crystal & symmetry & case & method & remark & result \\
\hline
quartz (silica) & P3$_{2}$21 & Au$_{\mathrm{Si}}$ defect, charge state -1 & r2SCAN meta-GGA & such values missed their lab check & initial-state O 1s binding-energy shift from the perfect crystal (one atom 1.0 Å from the defect's centre) -1.45 eV; initial-state O 1s binding-energy shift from the perfect crystal (one atom 2.3 Å from the defect's centre, the lower in value of 2 sorts there) -1.54 eV; initial-state O 1s binding-energy shift from the perfect crystal (one atom 2.3 Å from the defect's centre, the higher in value of 2 sorts there) -1.48 eV; initial-state O 1s binding-energy shift from the perfect crystal (one atom 2.8 Å from the defect's centre) -0.71 eV; initial-state O 1s binding-energy shift from the perfect crystal (one atom 2.9 Å from the defect's centre) -1.66 eV; initial-state O 1s binding-energy shift from the perfect crystal (one atom 3.1 Å from the defect's centre, the lower in value of 2 sorts there) -0.98 eV \\
monoclinic HfO2 & P21/c & Al on Hf's site next to Al on Hf's site, charge 0 & r2SCAN meta-GGA & such values missed their lab check & initial-state O 1s binding-energy shift from the perfect crystal (mean over 2 atoms 0.7 Å from the defect's centre) 1.80 eV; initial-state O 1s binding-energy shift from the perfect crystal (mean over 2 atoms 2.7 Å from the defect's centre) -0.13 eV; initial-state O 1s binding-energy shift from the perfect crystal (mean over 2 atoms 2.8 Å from the defect's centre) -0.21 eV; initial-state O 1s binding-energy shift from the perfect crystal (mean over 2 atoms 3.0 Å from the defect's centre) -0.22 eV; initial-state O 1s binding-energy shift from the perfect crystal (mean over 2 atoms 3.3 Å from the defect's centre) -0.29 eV; initial-state O 1s binding-energy shift from the perfect crystal (mean over 2 atoms 4.0 Å from the defect's centre) -0.15 eV \\
InGaZnO4 & P2/m & Hf on In's site next to Hf on In's site, Ga and Zn ordered in rows, charge +2, on the In site with 6 O at 2.17 to 2.23 Å & r2SCAN meta-GGA & such values missed their lab check & initial-state O 1s binding-energy shift from the perfect crystal (mean over 2 atoms 5.3 Å from the defect's centre) 0.81 eV; initial-state O 1s binding-energy shift from the perfect crystal (mean over 2 atoms 5.6 Å from the defect's centre) 0.95 eV; initial-state O 1s binding-energy shift from the perfect crystal (mean over 2 atoms 6.2 Å from the defect's centre) 0.84 eV \\
m-zirconia & - & Cl$_{\mathrm{O}}$–F$_{\mathrm{O}}$ center, charge state +2, at the O site coordinated by 3 Zr at 2.05–2.16 Å & r2SCAN meta-GGA & such values missed their lab check & initial-state O 1s binding-energy shift from the perfect crystal (one atom 2.3 Å from the defect's centre) 0.36 eV; initial-state O 1s binding-energy shift from the perfect crystal (one atom 2.5 Å from the defect's centre) 0.58 eV; initial-state O 1s binding-energy shift from the perfect crystal (one atom 3.3 Å from the defect's centre) 0.42 eV; initial-state O 1s binding-energy shift from the perfect crystal (one atom 3.4 Å from the defect's centre) 0.70 eV; initial-state O 1s binding-energy shift from the perfect crystal (mean over 2 atoms 3.5 Å from the defect's centre) 0.23 eV; initial-state O 1s binding-energy shift from the perfect crystal (one atom 3.7 Å from the defect's centre) 0.32 eV \\
bixbyite In2O3 & Ia-3 & Hf on In's site next to interstitial O, charge -1, on the In site with 6 O at 2.13 to 2.23 Å & r2SCAN meta-GGA & such values missed their lab check & initial-state O 1s binding-energy shift from the perfect crystal (one atom 3.2 Å from the defect's centre) -0.54 eV; initial-state O 1s binding-energy shift from the perfect crystal (one atom 3.3 Å from the defect's centre) -0.44 eV; initial-state O 1s binding-energy shift from the perfect crystal (one atom 3.4 Å from the defect's centre, the lower in value of 2 sorts there) -0.88 eV; initial-state O 1s binding-energy shift from the perfect crystal (one atom 3.4 Å from the defect's centre, the higher in value of 2 sorts there) -0.57 eV; initial-state O 1s binding-energy shift from the perfect crystal (one atom 3.6 Å from the defect's centre) -0.25 eV \\
monoclinic HZO (HfZrO$_{4}$) & Pc & Rh$_{\mathrm{Hf}}$ defect, ferroelectric orthorhombic phase with alternating (001) planes of Hf and Zr, q = -3 & r2SCAN meta-GGA & such values missed their lab check & initial-state O 1s binding-energy shift from the perfect crystal (one atom 3.1 Å from the defect's centre) -0.99 eV; initial-state O 1s binding-energy shift from the perfect crystal (one atom 3.3 Å from the defect's centre) -0.91 eV; initial-state O 1s binding-energy shift from the perfect crystal (mean over 2 atoms 3.4 Å from the defect's centre) -0.36 eV; initial-state O 1s binding-energy shift from the perfect crystal (one atom 3.6 Å from the defect's centre) -0.31 eV \\
α-alumina & - & P$_{\mathrm{O}}$ defect, charge state -1 & r2SCAN meta-GGA & such values missed their lab check & initial-state O 1s binding-energy shift from the perfect crystal (mean over 2 atoms 2.8 Å from the defect's centre, the 3rd highest in value of 3 sorts there) -0.92 eV; initial-state O 1s binding-energy shift from the perfect crystal (mean over 2 atoms 2.8 Å from the defect's centre, the 2nd highest in value of 3 sorts there) -0.84 eV; initial-state O 1s binding-energy shift from the perfect crystal (mean over 2 atoms 2.8 Å from the defect's centre, the highest in value of 3 sorts there) -0.60 eV; initial-state O 1s binding-energy shift from the perfect crystal (mean over 2 atoms 2.9 Å from the defect's centre, the lower in value of 2 sorts there) -0.55 eV; initial-state O 1s binding-energy shift from the perfect crystal (mean over 2 atoms 2.9 Å from the defect's centre, the higher in value of 2 sorts there) -0.46 eV; initial-state O 1s binding-energy shift from the perfect crystal (one atom 3.0 Å from the defect's centre) -0.40 eV \\